First-principles data

| Crystal | Space group | System | Method | Remark | Result |
|---|---|---|---|---|---|
| MgGdAl2 intermetallic | Pnma, no. 62 | - | PBE+U | - | a 7.388 Å; b-axis lattice constant 4.404 Å; unit-cell parameter c 10.82 Å |
| PtNiGeSi | P21, no. 4 | under biaxial strain of +2% in the (100) plane | WC | - | total DOS at the Fermi energy 0.436 states/eV per atom |
| BiSbSe3 | - | sheet, +3% biaxial strain in its plane | SCAN | - | EA 5.51 eV |
| GeSiO4 | P21 | - | DFT-r2SCAN | - | a 4.951 Å; b-axis lattice constant 8.370 Å; unit-cell parameter c 5.095 Å; crystallographic density Dx 2.962 g/cm^3; average nearest-neighbour interatomic distance 1.632 Å; cell angle beta (conventional cell) 119.0 deg |
| ordered AlAs0.5Sb0.5 | R3m, no. 160 | - | PET-MAD-S 1.6 (machine-learned potential) | - | lowest Γ-point phonon frequency excluding acoustic modes (imaginary reported as negative) 62.05 cm^-1 |
| NiTe | - | sheet, +3.6% biaxial strain in its plane | DFT-r2SCAN | - | E_vac − EF 4.53 eV |
| GaB3N3P | P3m1, no. 156 | - | PBE+D3(BJ) | doubtful: the gap is so narrow that the bands may be inverted | average electron effective mass 0.90 m₀ |
| CaV2O6 | C2/m | - | SevenNet-l3i5 (machine-learned potential) | - | mean atomic volume 15.6 A^3/atom |